{"formula": "Ir1 La3 Sn1", "sg": "Pnma, orthorhombic", "xc": "DFT (r2SCAN)", "theoretical VBM–CBM gap [eV]": 0.00}
{"formula": "Sc5GeTe4", "sg": "I4/m", "xc": "r2SCAN+rVV10", "volume [A^3/atom]": 24.4}